Within optB88-vdW//rev-vdW-DF2, Mo(111) with adsorbed BHBr2 (remark: the same calculation in rev-vdW-DF2 missed its lab check on binding energies) is found to have a G_ads (harmonic), 10 Pa, 200 °C of -1.64 eV, a G_ads (harmonic), 10 Pa, 300 °C of -1.38 eV and a G_ads (harmonic), 10 Pa, 400 °C of -1.13 eV.
Within r2SCAN+rVV10//rev-vdW-DF2, Cu(111) with adsorbed N2 (remark: the same calculation in rev-vdW-DF2 missed its lab check on binding energies) is found to have a G_ads (harmonic), 10 Pa, 200 °C of 0.75 eV, a G_ads (harmonic), 10 Pa, 300 °C of 0.92 eV and a G_ads (harmonic), 10 Pa, 400 °C of 1.08 eV.
CO adsorbed on the N termination of epsilon-TaN(10-11) was studied in optB88-vdW//rev-vdW-DF2 (remark: the same calculation in rev-vdW-DF2 missed its lab check on binding energies), where its G_ads (harmonic), 10 Pa, 200 °C equals -0.69 eV, its G_ads (harmonic), 10 Pa, 300 °C equals -0.44 eV and its G_ads (harmonic), 10 Pa, 400 °C equals -0.18 eV.
an HEtCp molecule adsorbed on the (111) surface of rhodium (EtCpH: 1-ethylcyclopentadiene) was studied in r2SCAN+rVV10//rev-vdW-DF2 (remark: the same calculation in rev-vdW-DF2 missed its lab check on binding energies; the slab's lower magnetic state isn't used), where its G_ads (harmonic), 10 Pa, 200 °C equals -1.44 eV, its G_ads (harmonic), 10 Pa, 300 °C equals -1.14 eV and its G_ads (harmonic), 10 Pa, 400 °C equals -0.85 eV.
Within r2SCAN+rVV10//rev-vdW-DF2, HiPr-amd adsorbed on Co/Si-terminated CoSi(100) (HiPr-amd: N,N'-diisopropylacetamidine) (remark: the same calculation in rev-vdW-DF2 missed its lab check on binding energies; the slab's lower magnetic state isn't used) is found to have a G_ads (harmonic), 10 Pa, 200 °C of -0.67 eV, a G_ads (harmonic), 10 Pa, 300 °C of -0.33 eV and a G_ads (harmonic), 10 Pa, 400 °C of 0.00 eV.
MoOCl2 adsorbed on Si-terminated t-MoSi2(112) was studied in RPBE//rev-vdW-DF2 (remark: the same calculation in rev-vdW-DF2 missed its lab check on binding energies; some starts fell apart, so it may be short-lived), where its G_ads (harmonic), 10 Pa, 200 °C equals -1.08 eV, its G_ads (harmonic), 10 Pa, 300 °C equals -0.78 eV and its G_ads (harmonic), 10 Pa, 400 °C equals -0.48 eV.
Cl* on Si-terminated IrSi(011) (lattice axes b < a < c) was studied in optB88-vdW//rev-vdW-DF2 (remark: the same calculation in rev-vdW-DF2 missed its lab check on binding energies), where its G_ads (harmonic), 10 Pa, 200 °C equals -2.62 eV, its G_ads (harmonic), 10 Pa, 300 °C equals -2.42 eV and its G_ads (harmonic), 10 Pa, 400 °C equals -2.22 eV.
HMe-amd adsorbed on Ni-terminated δ-Ni2Si(100) (axes b < a < c) (HMe-amd: N,N'-dimethylacetamidine) was studied in r2SCAN+rVV10//rev-vdW-DF2 (remark: the same calculation in rev-vdW-DF2 missed its lab check on binding energies), where its G_ads (harmonic), 10 Pa, 200 °C equals -0.76 eV, its G_ads (harmonic), 10 Pa, 300 °C equals -0.47 eV and its G_ads (harmonic), 10 Pa, 400 °C equals -0.18 eV.